[r²SCAN] Ti3Co2Zn (P4/mmm, No. 123): density of states within about 0.4 eV of the Fermi level = 1.041 states/eV per atom
[r²SCAN] Tl2Sn2S3 (C2/c, No. 15), substitutional indium on the tin site (In_Sn), 1 in every 8 substituted: substitution energy = 0.3 eV
[LDA] CaZn4Al2 (I4/mmm), Cd substituting for Al, 1 in 8: density of states within about 0.4 eV of the Fermi level = 0.364 states/eV per atom
[HSE] PdCo2Sn4 (P-1, No. 2): density of states within about 0.4 eV of the Fermi level = 0.406 states/eV per atom
[r²SCAN] La2AlSi (010) surface (Pmc21, No. 26), 12.1 Å thick: surface energy = 1.1 J/m²
[PET-OMAD-S (machine-learned potential)] HfTe4 (P4/mcc): elastic constant C44 = 14.16 GPa, Poisson's ratio (Hill average) = 0.210, longitudinal speed of sound in a polycrystal = 2.959 km/s, transverse speed of sound in a polycrystal = 1.794 km/s, elastic Debye temperature = 188.5 K
[GGA-PBEsol] TiAgZnIn (P4mm, No. 99): volume = 17 Å³ per atom
[GGA-PBEsol] gold (Im-3m, No. 229): density of states within about 0.4 eV of the Fermi level = 0.280 states/eV per atom
[rVV10] NbW3Se5Te3 (P3m1, No. 156), neutral tungsten self-interstitial (W_i), 36-atom supercell, elemental reference states: defect formation energy = 3.1 eV
[r2SCAN+SOC] MgPt6Pd (Fm-3m, No. 225): density of states within about 0.4 eV of the Fermi level = 0.941 states/eV per atom
[HSE] SnGe3Si10 (R3m, No. 160), neutral tin on the silicon site (Sn_Si) (site 9 of 10), periodic cell with 42 atoms: density of states within about 0.4 eV of the Fermi level = 0.048 states/eV per atom
[r²SCAN] MgCu2SiS2Se2 (Fmm2, No. 42), substitutional antimony on the silicon site (Sb_Si), 1 in every 4 substituted: calculated widest gap near the Fermi level = 0.933 eV, calculated gap between filled and empty levels = 0.000 eV